First-principles data

* O interstitial defect in the vicinity of the monoclinic HfO2(001)/a-SiO2 interface, 0.1 Å into the monoclinic HfO2 from interface 1, bonded to 1 O at charge +2, bonded to 2 Si at charge -2: HSE (remark: one site in one model; includes a wider rearrangement of the stack; not converged with the cell's size; its depth differs with its charge; this method missed its lab check) transition level above valence band of monoclinic HfO2 (-1/-2) 2.04 eV, transition level below conduction band of monoclinic HfO2 (-1/-2) 3.64 eV, transition level above valence band of amorphous SiO2 (-1/-2) 2.58 eV, transition level below conduction band of amorphous SiO2 (-1/-2) 4.89 eV